DFT results

r2SCAN predicts that CaMgPd intermetallic (space group P-62m) has a resistivity ρ at 300 K of 9.5 μΩ·cm.
PBEsol predicts that HfTiOs2 (space group P4/mmm) has a resistivity ρ at 300 K of 4.0 μΩ·cm.
r2SCAN predicts that YNi2Zn3 intermetallic (space group P6/mmm) has a resistivity ρ at 300 K of 13.1 μΩ·cm.
r2SCAN gives Heusler LiNi2Ge a resistivity ρ at 300 K of 9.7 μΩ·cm.
PBEsol predicts that the yttrium iridium germanide YIr2Ge2 (space group I4/mmm) has a resistivity ρ at 300 K of 26.4 μΩ·cm.
r2SCAN gives CaNiGa2 intermetallic (space group Cmcm) a resistivity ρ at 300 K of 17.8 μΩ·cm.
r2SCAN predicts that C16 Zr2Ni has a resistivity ρ at 300 K of 87.9 μΩ·cm.
PBEsol gives ScMgCd2 intermetallic (space group Fm-3m) a resistivity ρ at 300 K of 10.1 μΩ·cm.
r2SCAN predicts that BaRh (space group Cmcm) has a resistivity ρ at 300 K of 30.0 μΩ·cm.
PBEsol predicts that ThGa2 (space group P6/mmm) has a resistivity ρ at 300 K of 17.8 μΩ·cm.
r2SCAN predicts that Sc3N2S (space group P63/mmc) has a resistivity ρ at 300 K of 17.7 μΩ·cm.
r2SCAN gives the rhodium indium lead sulfide Rh3InPbS2 (space group R-3m) a resistivity ρ at 300 K of 77.1 μΩ·cm.
PBEsol gives ordered W0.75Mo0.25C (space group P-6m2) a resistivity ρ at 300 K of 10.3 μΩ·cm.
r2SCAN gives LiMg2Ag intermetallic (space group Fm-3m) a resistivity ρ at 300 K of 4.8 μΩ·cm.
PBEsol predicts that CuS (cupric sulfide) (space group Amm2) has a resistivity ρ at 300 K of 25.1 μΩ·cm.
r2SCAN gives the lithium palladium platinum hydride Li2PdPtH2 (space group Cmmm) a resistivity ρ at 300 K of 4.3 μΩ·cm.
PBEsol gives ScIr3B (space group Pm-3m) a resistivity ρ at 300 K of 25.2 μΩ·cm.
r2SCAN gives Ni5InP (space group P4/mmm) a resistivity ρ at 300 K of 11.4 μΩ·cm.
PBEsol predicts that HfH (hafnium monohydride) (space group R-3m) has a resistivity ρ at 300 K of 36.1 μΩ·cm.
r2SCAN predicts that the barium aluminum germanide Ba3Al2Ge2 (space group Immm) has a resistivity ρ at 300 K of 100.8 μΩ·cm.
r2SCAN gives Th4GeAs3 (space group Pm-3m) a resistivity ρ at 300 K of 18.5 μΩ·cm.
r2SCAN predicts that the strontium rhodium phosphide SrRh2P2 (space group I4/mmm) has a resistivity ρ at 300 K of 38.0 μΩ·cm.
PBEsol predicts that LuRhIn5 intermetallic (space group P4/mmm) has a resistivity ρ at 300 K of 15.6 μΩ·cm.
PBEsol predicts that the palladium silver phosphide Pd5AgP (space group P4/mmm) has a resistivity ρ at 300 K of 9.4 μΩ·cm.
PBEsol gives NaBi intermetallic (space group P4/mmm) a resistivity ρ at 300 K of 23.6 μΩ·cm.
PBEsol predicts that CsSrAuHg3 intermetallic (space group P3m1) has a resistivity ρ at 300 K of 58.8 μΩ·cm.
r2SCAN gives KSrCu intermetallic (space group P-3m1) a resistivity ρ at 300 K of 7.4 μΩ·cm.
r2SCAN predicts that TiBe2B2 (space group P-3m1) has a resistivity ρ at 300 K of 10.3 μΩ·cm.
r2SCAN predicts that the zirconium mercury nitride Zr2HgN (space group P63/mmc) has a resistivity ρ at 300 K of 21.3 μΩ·cm.
PBEsol predicts that the lithium calcium nickel nitride LiCa2NiN2 (space group Pmmm) has a resistivity ρ at 300 K of 3.0 μΩ·cm.
PBEsol gives CaThB2N2 (space group Amm2) a resistivity ρ at 300 K of 30.5 μΩ·cm.
r2SCAN gives the cesium iridium arsenide CsIr2As2 (space group I4/mmm) a resistivity ρ at 300 K of 28.5 μΩ·cm.